Simulation summary

cubic V4CoRu3 (Im-3m, no. 229) was studied in HSEsol, where its polycrystalline longitudinal sound velocity equals 6.716 km s⁻¹, its speed of sound (shear waves, polycrystal) equals 3.701 km s⁻¹ and its θD from the mean sound velocity equals 525.6 K.

Within SevenNet-0 (machine-learned potential), cubic Cs2HgF6 (Fm-3m, no. 225) is found to have a polycrystalline longitudinal sound velocity of 2.011 km s⁻¹, a speed of sound (shear waves, polycrystal) of 1.096 km s⁻¹ and a θD from the mean sound velocity of 127.7 K.

zinc-blende MgSe (F-43m) was studied in PET-OMat-S (machine-learned potential), where its polycrystalline longitudinal sound velocity equals 4.557 km s⁻¹, its speed of sound (shear waves, polycrystal) equals 2.209 km s⁻¹ and its θD from the mean sound velocity equals 246.4 K.

orthorhombic MnRhP (Pnma, no. 62) was studied in DFT-r2SCAN, where its polycrystalline longitudinal sound velocity equals 5.645 km s⁻¹, its speed of sound (shear waves, polycrystal) equals 3.001 km s⁻¹ and its θD from the mean sound velocity equals 420.7 K.